InAl2As3 [Cc] by HSE03 → me* 0.10 m₀
rhombohedral Co₃Ni₂ [R-3m], (10-11) slab, film thickness 8.5 Å by PBEsol → surface formation energy 2.9 J m⁻²
cubic HfTaAl₄ [F-43m], neutral Al on the Hf site (Al(Hf)), 48 atoms per supercell by HSE06 → density of electronic states g(E) within roughly 0.4 eV on either side of the Fermi level 0.353 states/eV per atom
delafossite AgAlO₂ [R-3m], Ni dopant on an Al site (Ni(Al)), with 14.3% nickel by PBEsol+SOC → M_tot per cell 1.002 μB, largest atomic spin magnetic moment 0.764 μB, magnitude of the largest atomic orbital magnetic moment 0.042 μB